Simulation summary

We ran HSE06-D3(BJ)//r2SCAN+rVV10 on the etch step (*Si)(*SiH)2SiF + H2O2(g) → (*Si)(*SiH)SiF(OH) + *SiH(OH) (H2O2 breaking the Si-Si chain bond) on Si(110) with a single hydrogen atom chemisorbed on each first-layer silicon atom (simulation box with 1.25 nm² in-plane area) (remark: not checked against measurements) and found that its adsorption energy before reaction (negative if bound) is -0.24 eV and its reaction energy (from the separated reactants to the product) is -4.08 eV.
We ran PBEsol ΔSCF on r2SCAN+rVV10 geometries on a surface O atom (bonded to 2 Zr, and to Hf of the adsorbate; 0.3 Å below the adsorbate-free surface's top heavy atom) beside the adsorbed product of the step O-Hf(C5H5)(NMe2)2* + H2O → O-Hf(C5H5)(NMe2)(OH)* + HNMe2 (earlier: HfCp(NMe2)3 binds at O-H and loses NMe2 as HNMe2) on hydroxylated monoclinic ZrO₂ (001) facet with 7.5 μ-OH groups per nm² (θ = 0.93 nm⁻²) (remark: its lab check passed, but had no case like this; the product may have lower forms) and found that its core-level O 1s binding energy (from the vacuum level of the adsorbate-free surface, calibrated to one measured line) is 535.12 eV and its core-level O 1s binding-energy shift (relative to the substrate's own line) is -0.01 eV.
When a Cl atom (bonded to Hf, and to Pt of the surface; one of 3 alike) of intact adsorbed HfCl4 on bare Pt(111) (coverage 0.94 per nm²) is calculated with r2SCAN ΔSCF on r2SCAN+rVV10 geometries (remark: its lab check passed, but had no case like this), the core-level Cl 2p3/2 binding energy (from the Fermi level, calibrated to one measured line) is 198.01 eV.
We ran DFT (r2SCAN) on a Ga atom (bonded to 5 O; 3.52 Å from the defect) at interstitial H (charge +1; as a hydroxyl; nearest metals Ga at 2.2 Å, Zn at 2.4 Å, Ga at 2.7 Å, In at 2.8 Å and In at 2.9 Å) in amorphous indium gallium zinc oxide with an atomic ratio of In:Ga:Zn = 1:4:1 (remark: not checked against measurements; a learned potential made the glass; without the cell's charged background, about 0.2 eV higher per unit of positive charge; with the core hole its sign may differ) and found that its initial-state Ga 1s binding-energy shift (relative to its element's mean in the defect-free film) is 0.03 eV and its initial-state Ga 1s binding-energy shift (relative to the same atom without the defect) is 0.09 eV.
When an O atom (bonded to 2 In and 2 Ga; 2.91 Å from the defect) at an O vacancy (charge +2; the missing O was bonded to 3 Ga; nearest metals Ga at 2.2 Å, Ga at 2.6 Å, Ga at 2.6 Å, Ga at 3.1 Å and Ga at 3.2 Å) in amorphous In-Ga mixed oxide with a molar In-to-Ga ratio of 1:2 is calculated with DFT (r2SCAN) (remark: not checked against measurements; a learned potential made the glass; includes a lasting rearrangement of the glass; without the cell's charged background, about 0.2 eV higher per unit of positive charge; with the core hole its sign may differ), the initial-state O 1s binding-energy shift (relative to its element's mean in the defect-free film) is -0.03 eV and the initial-state O 1s binding-energy shift (relative to the same atom without the defect) is -0.27 eV.
When an O atom (bonded to 1 In and 2 Ga; to 1 In and 3 Ga without the defect; 2.60 Å from the defect) at an O vacancy (charge +2; the missing O was bonded to 2 In and 2 Ga; nearest metals Ga at 2.0 Å, Ga at 2.1 Å, In at 2.4 Å, In at 2.5 Å and Ga at 3.2 Å) in amorphous In-Ga mixed oxide with a molar In-to-Ga ratio of 1:1 is calculated with DFT (r2SCAN) (remark: such values missed their lab check; a learned potential made the glass), the quadrupole coupling C_Q of ¹⁷O is 4.90 MHz and the field-gradient asymmetry η is 0.46.
When the gas-phase dissociation Rh(iPr-amd)(C2H4)⁺ → Rh(C2H4)⁺ + iPr-amd (iPr-amd: N,N'-diisopropylacetamidinato) is calculated with ωB97M-V//ωB97X-D3(BJ) (remark: not checked against measurements), the dissociation energy at 0 K is 3.79 eV.
When an added Mg atom (bonded to 3 O at 1.95 to 2.08 Å and 1 As at 2.50 Å; at the interface) at a Ga dangling bond (backed by two As and one O) with Mg in place of the Ga (charge 0; at the interface) in a stack of Al₂O₃ on gallium-terminated (001) GaAs is calculated with PBEsol ΔSCF on HSE06 geometries (remark: atoms' shifts narrowly missed their lab check; one small model of the interface; includes a wider rearrangement of the stack; atoms move off their sites; the defect has rebonded away from its first site), the core-level Mg 2p binding energy (from the valence band maximum of GaAs, calibrated to one measured line) is 49.58 eV.